Computed values

DFT-HSE06 gives a (010) film of Pb3Sn2Se5 (about 9 Å thick ({100} on the underlying cubic axes), with Mg for the outermost Sn) a calculated VBM–CBM gap of 0.9 eV.

DFT-r2SCAN gives a (010) slab of ZnMgO2 [#26] (t_film = 16.8 Å) an E_surf of 1.4 J/m^2.

r2SCAN+SOC predicts that a (100) slab of Ag2Ca3 [#127] (t_film = 8.0 Å) has a WF of 2.9 eV.

DFT-r2SCAN predicts that a thin (010)-oriented layer of Sn2Ir2Ba (thickness: approx. 12 Å, indexing: ordered cell) has a WF of 3.8 eV.